Computed values

1. Zn3GaAlO6 (space group R3m), -3% uniaxial strain along [0001]: PBEsol mean lateral strain ε_lat 0.898 %